Simulation summary

| Formula | System | Theory | Remark | Fault energy [mJ/m²] |
|---|---|---|---|---|
| (111)-plane intrinsic stacking fault in a random Ga0.75In0.25Sb solid solution with the zinc blende structure | without segregation | r2SCAN | this method missed its lab check | 42.7 |
| slip-type basal fault I2 on (0001) in a random hcp Ru0.833Rh0.167 alloy | without segregation | PBEsol on r2SCAN geometries | the same calculation in r2SCAN missed its lab check | 522 |